| crystal | case | functional | remark | zero-point contribution to the adsorption energy of the reactant [eV] |
|---|---|---|---|---|
| (100)-oriented Si0.5Ge0.5 with every surface dimer passivated as Si–OH and Ge–H, on alternate sides of the dimer row | etch step (*Ge)(*GeH)(*Si)Si(OH) + HBr(g) → (*GeH)(*Si)SiBr(OH) + *GeH (HBr breaking the Si-Ge back bond), Si site, nearest neighbors before the step: O 1.66 Å, Si 2.36 Å, Ge 2.39 Å, Ge 2.47 Å, bond broken: 2.39 Å, cell area: 1.22 nm² | r2SCAN+rVV10 | one random arrangement of the alloy | 0.05 |